DFT results

* Mg2SeI2 (P-3m1), 2D sheet, 1L: r2SCAN meta-GGA theoretical VBM–CBM gap 3.23 eV
* SnPd2Ca (P6_3/mmc), Pb atom occupying a Sn lattice site, 1/8 substitution: rev-vdW-DF2 electronic density of states near the Fermi level (within about 0.4 eV) 0.510 states/eV per atom
* ZrRuAu2 (P4/mmm), neutral Zr-on-Ru antisite, 32-atom cell: r2SCAN meta-GGA avg. 1NN radial relaxation around the defect (+ outward, − inward) 0.053 angstrom, maximum host-atom displacement Δr_max 0.155 angstrom
* CoScCs2Br6 (P-3m1): HSE06 hybrid DFT magnetic moment 0.20 μB/atom
* Bi2AcLi2K (P-3m1), (11-20) facet, film thickness 4.9 Å: r2SCAN meta-GGA electron affinity 2.34 eV
* Ti2Ga2O7 (P2_1/c), neutral Ti monovacancy, simulation box of 44 atoms: r2SCAN meta-GGA net spin magnetization integrated over the cell 2 Bohr magnetons, largest single-site spin moment (m_max) 0.687 Bohr magnetons
* Cu2ThBa2Se5 (C2/m): r2SCAN meta-GGA directional harmonic mean hole mass ⟨1/mh*⟩⁻¹ 0.596 m_e
* Mn3GeSn2 (P6/mmm): r2SCAN meta-GGA lattice parameter along the a axis 5.200 angstrom, c 4.622 angstrom